Simulation summary

| formula | space group | case | functional | ionization energy [eV] | observed |
|---|---|---|---|---|---|
| (01-2) Y4Zr3O12 surface | P-1, No. 2 | 3 O termination above O, from the bulk band edges | DFT (r2SCAN) | 6.64 | - |
| (211) zinc-blende beryllium selenide surface | - | a half-occupied layer of BeSe termination above BeSe, from the bulk band edges | DFT (r2SCAN) | 5.89 | - |
| (0001) ordered W0.5Mo0.5Se2 surface | P-3m1, No. 164 | Se termination above W, Se, Se and Mo, from the bulk band edges | r2SCAN+rVV10 | 5.08 | - |
| (101) Cu2InAlSe4 surface | I-4, No. 82 | Se termination above Al, from the bulk band edges | hybrid DFT (HSE06) | 5.88 | - |
| (001) Ba2TiS4 surface | Pnma, No. 62 | Ba termination above 2 S, from the bulk band edges | hybrid DFT (HSE06) | 5.15 | - |
| (110) AgGaTeS surface | I2_12_12_1, No. 24 | AgGaTe2 termination above S, from the bulk band edges | hybrid DFT (HSE06) | 5.83 | - |
| (10-10) ordered Mg0.5Hg0.5S surface | P3m1, No. 156 | MgS termination above HgS, from the bulk band edges | hybrid DFT (HSE06) | 6.26 | - |
| (11-2) Lu5Ru2O12 surface | C2/m, No. 12 | O termination above RuO4, from the bulk band edges | DFT (r2SCAN) | 5.26 | - |
| (110) zinc orthostannate surface | Cmmm, No. 65 | Zn termination above O, from the bulk band edges | DFT (r2SCAN) | 6.45 | Zn2SnO4 (Fd-3m): ionisation energy = 7.94 eV |
| (012) K2(OH)Br surface | P2_1/m, No. 11 | H (out of KHBr) termination above O, K, KBr (out of KHBr) and KHBr, from the bulk band edges | DFT (r2SCAN) | 5.31 | - |
| (10-12) Ca2SnSe3 surface | P-3m1, No. 164 | Ca2SnSe3 termination above Ca2SnSe3, from the bulk band edges | hybrid DFT (HSE06) | 4.19 | - |
| (210) ordered AlSb0.75As0.25 surface | P-43m, No. 215 | a half-occupied layer of Al termination above Al and SbAs, from the bulk band edges | hybrid DFT (HSE06) | 5.08 | - |